Calculated properties

| crystal | symmetry | method | result |
|---|---|---|---|
| C$_{12}$H$_{14}$F$_3$NO$_4$SSn | P$\bar{1}$ | r²SCAN+rVV10 | mean net atomic charge of F from Bader analysis -0.67 e |
| Al1 Cr2 Si3 | P4mm | r²SCAN | mean net atomic charge of Cr from Bader analysis -0.01 e; mean net atomic charge of Al from Bader analysis 1.68 e; mean net atomic charge of Si from Bader analysis -0.56 e |
| Cu1 Dy1 Ge1 | P6$_3$mc | r²SCAN | mean net atomic charge of Dy from Bader analysis 1.60 e; mean net atomic charge of Cu from Bader analysis -0.47 e; mean net atomic charge of Ge from Bader analysis -1.14 e |
| Ag1 Cs1 Hg1 S2 | Cmme | r²SCAN+rVV10 | mean net atomic charge of Cs from Bader analysis 0.82 e; mean net atomic charge of Ag from Bader analysis 0.27 e; mean net atomic charge of Hg from Bader analysis 0.50 e; mean net atomic charge of S from Bader analysis -0.80 e |
| Fe1 Mg30 O32 Zn1 | P4/mmm | r²SCAN+U | mean net atomic charge of Mg from Bader analysis 1.74 e; mean net atomic charge of Zn from Bader analysis 1.30 e; mean net atomic charge of Fe from Bader analysis 1.39 e; mean net atomic charge of O from Bader analysis -1.72 e |
| Pd1 Sc2 Zn5 | Cmcm | r²SCAN | mean net atomic charge of Sc from Bader analysis 1.58 e; mean net atomic charge of Pd from Bader analysis -1.39 e; mean net atomic charge of Zn from Bader analysis -0.35 e |
| Al1 Pb1 Rb1 Te3 | Cmcm | r²SCAN+rVV10 | mean net atomic charge of Rb from Bader analysis 0.80 e; mean net atomic charge of Pb from Bader analysis 0.78 e; mean net atomic charge of Al from Bader analysis 1.91 e; mean net atomic charge of Te from Bader analysis -1.17 e |
| Ba3Au8Ga3 | C2/m | r²SCAN | mean net atomic charge of Ba from Bader analysis 1.36 e; mean net atomic charge of Au from Bader analysis -0.69 e; mean net atomic charge of Ga from Bader analysis 0.48 e |
| Cd3 Cl8 Cs2 | C2/m | r²SCAN+rVV10 | mean net atomic charge of Cs from Bader analysis 0.88 e; mean net atomic charge of Cd from Bader analysis 1.23 e; mean net atomic charge of Cl from Bader analysis -0.68 e |
| Ba6 Pd1 Sb2 | P$\bar{6}$2m | r²SCAN+rVV10 | mean net atomic charge of Ba from Bader analysis 1.00 e; mean net atomic charge of Pd from Bader analysis -2.15 e; mean net atomic charge of Sb from Bader analysis -1.92 e |
| AuCu3-type YbIn$_3$ | - | r²SCAN | mean net atomic charge of Yb from Bader analysis 1.26 e; mean net atomic charge of In from Bader analysis -0.42 e |
| Br4 Ca1 Fr2 | I4/mmm | r²SCAN+rVV10 | mean net atomic charge of Fr from Bader analysis 0.86 e; mean net atomic charge of Ca from Bader analysis 1.55 e; mean net atomic charge of Br from Bader analysis -0.82 e |
| Mo1 Rh1 Ti2 | P4/mmm | r²SCAN | mean net atomic charge of Ti from Bader analysis 1.27 e; mean net atomic charge of Mo from Bader analysis -1.07 e; mean net atomic charge of Rh from Bader analysis -1.46 e |
| In1 Pd2 Rh1 Sn2 Y3 | Amm2 | r²SCAN | mean net atomic charge of Y from Bader analysis 1.69 e; mean net atomic charge of Rh from Bader analysis -1.22 e; mean net atomic charge of Pd from Bader analysis -1.49 e; mean net atomic charge of In from Bader analysis -0.25 e; mean net atomic charge of Sn from Bader analysis -0.31 e |
| Cl1 F3 Tc1 | Cmmm | r²SCAN+rVV10 | mean net atomic charge of Tc from Bader analysis 2.10 e; mean net atomic charge of Cl from Bader analysis -0.28 e; mean net atomic charge of F from Bader analysis -0.61 e |
| C$_{12}$H$_{11}$BrO$_4$ | P$\bar{1}$ | r²SCAN+rVV10 | mean net atomic charge of C from Bader analysis 0.32 e; mean net atomic charge of H from Bader analysis 0.09 e; mean net atomic charge of O from Bader analysis -1.16 e; mean net atomic charge of Br from Bader analysis -0.21 e |
| Co3 In1 Sc4 | P4/mmm | r²SCAN | mean net atomic charge of Sc from Bader analysis 1.42 e; mean net atomic charge of Co from Bader analysis -1.53 e; mean net atomic charge of In from Bader analysis -1.08 e |
| Cr2 Pt8 W1 | Immm | r²SCAN | mean net atomic charge of W from Bader analysis 1.48 e; mean net atomic charge of Cr from Bader analysis 1.16 e; mean net atomic charge of Pt from Bader analysis -0.47 e |
| Sc3 Te1 | P4/mmm | r²SCAN | mean net atomic charge of Te from Bader analysis -1.63 e |
| Nb2 Si2 Ti1 | P4/mbm | r²SCAN | mean net atomic charge of Ti from Bader analysis 1.20 e; mean net atomic charge of Nb from Bader analysis 0.68 e; mean net atomic charge of Si from Bader analysis -1.28 e |
| BiMnO3 | P21/c | r²SCAN+U | mean net atomic charge of Bi from Bader analysis 1.94 e; mean net atomic charge of Mn from Bader analysis 1.81 e; mean net atomic charge of O from Bader analysis -1.25 e |
| C6 Ta5 Zr1 | C2/m | r²SCAN | mean net atomic charge of Zr from Bader analysis 1.96 e; mean net atomic charge of Ta from Bader analysis 2.01 e; mean net atomic charge of C from Bader analysis -2.00 e |
| C7 Cs3 Cu2 N7 S7 Sr1 | I$\bar{4}$2m | r²SCAN | mean net atomic charge of Cs from Bader analysis 0.89 e; mean net atomic charge of Sr from Bader analysis 1.71 e; mean net atomic charge of Cu from Bader analysis 0.55 e; mean net atomic charge of C from Bader analysis 0.54 e; mean net atomic charge of N from Bader analysis -1.40 e; mean net atomic charge of S from Bader analysis 0.08 e |
| Hf3 Sn1 | I4/mmm | r²SCAN | mean net atomic charge of Hf from Bader analysis 0.48 e; mean net atomic charge of Sn from Bader analysis -1.45 e |